DFT results

monoclinic InGaO₃; DFT-PBEsol; calculated bandgap energy 1.60 eV [expt.: band gap 3.3 eV (β-Ga2O3 type, approximate)]